Simulation summary

bare α-Al2O3(0001), Ga atom (bonded to 3 C, and to O of the surface) of intact adsorbed GaEt3, coverage 0.73 per nm²
functional: PBEsol ΔSCF on r2SCAN+rVV10 geometries
remark: not checked against measurements; at best metastable, as a reacted form is lower
core-level Ga 2p3/2 binding-energy shift (relative to Ga bonded to 3 C in gaseous GaEt3): -0.50 eV

clean (111) surface of copper, Ga atom (bonded to 3 C, and to 3 Cu of the surface) of intact adsorbed GaEt3, coverage 1.14 per nm²
functional: RPBE ΔSCF on r2SCAN+rVV10 geometries
remark: not checked against measurements
core-level Ga 2p3/2 binding-energy shift (relative to Ga bonded to 3 C in gaseous GaEt3, after adding the adsorbate-free surface's work function): -2.46 eV